Bi1 Li1 O2 (I41/amd, No. 141) by DFT (PBEsol) -> formation energy from the elements -1.45 eV per atom
Al3 As8 B5 (Cm, No. 8), (010) in-plane biaxial strain of +2% by DFT (LDA) -> D(E) averaged from about 0.4 eV below to about 0.4 eV above E_F 0.155 states/eV per atom, energy relative to the unstrained structure 7.131 meV per atom, mean biaxial stress (tension positive) 3.375 GPa
Sc2InGaO6 (R3), +1.2% uniaxial strain along [11-20] by DFT (PBEsol) -> lattice parameter along the a axis 5.270 Å, cell length c 14.14 Å, density 5.384 g/cm^3, average nearest-neighbor distance 2.019 Å, shortest center-to-vertex distance in the In coordination polyhedron 2.128 Å, distance from In to its farthest first-shell neighbor 2.278 Å
Ir1 Nb1 S4, nanosheet by hybrid DFT (HSE06) -> computed band gap E_g 1.04 eV
Ag1 Au1 Co1 Pb1 (R-3m, No. 166), 5 GPa by DFT (PBE) -> magnetization M 0.34 μB/atom
Bi2 O6 Sn1 Zn1 (R3, No. 146), +1.5% [11-20] uniaxial strain, lateral dimensions fixed by MACE-MPA-0 (machine-learned potential) -> energy relative to the unstrained structure 1.521 meV per atom, uniaxial stress (tension positive) 2.294 GPa
ordered Cd0.2Zn0.8O (Cm, No. 8) by DFT (PBEsol) -> shortest center-to-vertex distance in the Zn coordination polyhedron 1.957 Å, distance from Zn to its farthest first-shell neighbor 1.987 Å
Bi1 Br6 Cs2 Li1 (Fm-3m, No. 225) by PBE0@PBE -> computed direct gap E_g,dir 4.839 eV
C1 Hf1 N4 Ti4 (R3m, No. 160), (0001) in-plane biaxial strain of -0.75% by DFT (PBEsol) -> lattice parameter along the a axis 3.015 Å, cell length c 37.24 Å, density 7.443 g/cm^3, average nearest-neighbor distance 2.127 Å, shortest center-to-vertex distance in the Hf coordination polyhedron 2.185 Å, distance from Hf to its farthest first-shell neighbor 2.192 Å
hexagonal La2O3 (P-3m1, No. 164), (0001) in-plane biaxial strain of +3% by PET-OMAD-S (machine-learned potential) (remark: doubtful: it relaxed to a cell whose proportions differ from the given one's by over 8%) -> energy relative to the unstrained structure 23.55 meV per atom, mean biaxial stress (tension positive) 6.680 GPa
cubic CsPbBr3 (Pm-3m, No. 221), [110]–[001] shear strain: +3% by DFT (PBEsol) (remark: doubtful: the result may have an error that comes from the set-up or the analysis) -> m_e* 0.21 mₑ
Ba1 Cu1 F4 (Cmc21, No. 36), -3% [001] uniaxial strain, lateral dimensions fixed by DFT (LDA) (remark: doubtful) -> D(E) averaged from about 0.4 eV below to about 0.4 eV above E_F 0.296 states/eV per atom, energy relative to the unstrained structure 5.319 meV per atom, uniaxial stress (tension positive) -4.654 GPa